Compound, Space group, Case, Method, Remark, Result, measured
AgBr5INa2Y, P1, -, GGA-PBEsol, doubtful, mean distance to the nearest neighbour 2.722 Å; lattice constant b 7.300 Å; lattice constant c 7.940 Å; mean distance from I to its nearest neighbour 2.709 Å; mean distance from Br to its nearest neighbour 2.679 Å, -
CGaTaTi, P-3m1, +1.5% equibiaxial strain in (0001), GGA-PBEsol, without LO-TO splitting, highest zone-center phonon frequency 684 cm⁻¹, -
YScPd2, Fm-3m, on the lattice of YScCu2, r²SCAN, without LO-TO splitting, highest zone-center phonon frequency 217 cm⁻¹, -
AlCTaZr, P63mc, -, PET-OMat-S (machine-learned potential), -, elastic constant C44 107.3 GPa; Poisson's ratio (Hill average) 0.224; longitudinal speed of sound in a polycrystal 5.875 km/s; transverse speed of sound in a polycrystal 3.505 km/s; elastic Debye temperature 459.7 K, -
CuHfLi3Zn, R3m, -, r²SCAN, -, theoretical band gap 0.00 eV, -
rhombohedral FeLaO3, -, -, PBEsol+SOC, -, net magnetic moment 0.73 μB per atom, "FeLaO3 (orthorhombic perovskite, Pnma): saturation moment per atom = 0.0088 μB (single crystal, in a saturating field, weak ferromagnetic moment of canted antiferromagnet)"
ordered Sn0.25Ge0.75S0.5Se0.5, R3m, "(0001)-plane biaxial strain: -1.5%, cell clamped out of plane", PET-OMat-S (machine-learned potential), -, "energy relative to the unstrained cell 3.346 meV/atom; mean in-plane stress, positive in tension -1.553 GPa", -
BiGe2SbTe5, Cm, -, GGA-PBEsol, -, lowest optical phonon at the zone centre (negative if imaginary) -46.79 cm⁻¹, -
AlPt2, Fm-3m, -, r2SCAN-L, -, volume 16.4 Å³ per atom, -
ordered HgS0.2Se0.8, I-4m2, -, Stillinger-Weber (force field), -, shear modulus (Hill average) 19.72 GPa; Young's modulus (Hill average) 52.80 GPa; elastic constant C11 83.41 GPa; elastic constant C12 35.63 GPa; elastic constant C13 44.63 GPa; elastic constant C33 74.16 GPa, -
MgNiP, P4/nmm, -, HSE, -, density of states within about 0.2 eV of the Fermi level 0.336 states/eV per atom, -
Cu3Ni2Sr, P6/mmm, -, GGA-PBEsol, -, lowest optical phonon at the zone centre (negative if imaginary) 98.15 cm⁻¹, -
Bi2In3O4Sc, Amm2, -, SevenNet-0 (machine-learned potential), -, volume 19.7 Å³ per atom, -
Ti10CdIn, C2/m, -1% uniaxial strain along [100], r²SCAN, without LO-TO splitting, highest zone-center phonon frequency 264 cm⁻¹, -
Cu3Pt, Cmmm, -, PET-OMAD-S (machine-learned potential), -, bulk modulus 182 GPa, -
Os2O5, C2/m, -, r²SCAN, -, density of states within about 0.2 eV of the Fermi level 0.323 states/eV per atom, -